Calculated properties

Crystal  Symmetry  Functional  Specific surface energy [J/m²]
Zn4Ti3Ge3O16(1 0 0)  P-1, #2  DFT-r2SCAN  1.3
BaSrBiTaO6(1 0 0)  Pc, #7  DFT-r2SCAN  0.8